orthorhombic Mo₃Y₂Ge₄ (No. 62)
functional: r2SCAN
average QTAIM charge of Y: 1.58 e
average QTAIM charge of Mo: 0.25 e
average QTAIM charge of Ge: -0.98 e

hexagonal MnNbSi (No. 189)
functional: r2SCAN
average QTAIM charge of Nb: 0.98 e
average QTAIM charge of Mn: 0.17 e
average QTAIM charge of Si: -1.15 e

monoclinic potassium hydrosulfide (No. 11)
functional: r2SCAN
average QTAIM charge of K: 0.83 e
average QTAIM charge of H: -0.12 e
average QTAIM charge of S: -0.71 e

Mg2CoPt9 (P4/mmm)
functional: r2SCAN
average QTAIM charge of Mg: 1.66 e
average QTAIM charge of Co: 0.79 e
average QTAIM charge of Pt: -0.46 e

cubic Be₂₂W (No. 227)
functional: r2SCAN
average QTAIM charge of W: -10.41 e

monoclinic SnPuRbTe₃ (No. 11)
functional: r²SCAN+rVV10
average QTAIM charge of Rb: 0.80 e
average QTAIM charge of Pu: 1.59 e
average QTAIM charge of Sn: 0.49 e
average QTAIM charge of Te: -0.96 e

La2Ir4Ga3Ge (P-4m2)
functional: r2SCAN
average QTAIM charge of La: 1.67 e
average QTAIM charge of Ir: -1.23 e
average QTAIM charge of Ga: 0.45 e
average QTAIM charge of Ge: 0.26 e

Rb2NaCmF6 (I4/m)
functional: r2SCAN
average QTAIM charge of Rb: 0.90 e
average QTAIM charge of Na: 0.90 e
mean net Bader charge per curium atom: 2.25 e
average QTAIM charge of F: -0.83 e

monoclinic SnGe₂Cl₆ (No. 15)
functional: r²SCAN+rVV10
average QTAIM charge of Sn: 1.32 e
average QTAIM charge of Ge: 1.15 e
average QTAIM charge of Cl: -0.61 e

hexagonal Fe₁₂Y₂P₇ (No. 174)
functional: r2SCAN
average QTAIM charge of Y: 1.67 e
average QTAIM charge of Fe: 0.35 e
average QTAIM charge of P: -1.08 e

orthorhombic IrRhNb₁₄ (No. 65)
functional: r2SCAN
average QTAIM charge of Nb: 0.23 e
average QTAIM charge of Rh: -1.34 e
average QTAIM charge of Ir: -1.83 e

tetragonal Ir₂Ca₂GeSi (No. 99)
functional: r2SCAN
average QTAIM charge of Ca: 1.33 e
average QTAIM charge of Ir: -1.25 e
average QTAIM charge of Ge: -0.44 e
average QTAIM charge of Si: 0.28 e

monoclinic MoPaPb₂O₆ (No. 12)
functional: r²SCAN+U
average QTAIM charge of Pb: 1.37 e
average QTAIM charge of Pa: 2.89 e
average QTAIM charge of Mo: 2.00 e
average QTAIM charge of O: -1.27 e

tetragonal Ni₄SrSi₆ (No. 121)
functional: r2SCAN
average QTAIM charge of Sr: 1.27 e
average QTAIM charge of Ni: -0.55 e
average QTAIM charge of Si: 0.15 e

Na2BeH4 (Pnma)
functional: r2SCAN
average QTAIM charge of Na: 0.86 e
average QTAIM charge of Be: 1.60 e
average QTAIM charge of H: -0.83 e

tetragonal PdCo₃Sc₄ (No. 123)
functional: r2SCAN
average QTAIM charge of Sc: 1.47 e
average QTAIM charge of Co: -1.37 e
average QTAIM charge of Pd: -1.77 e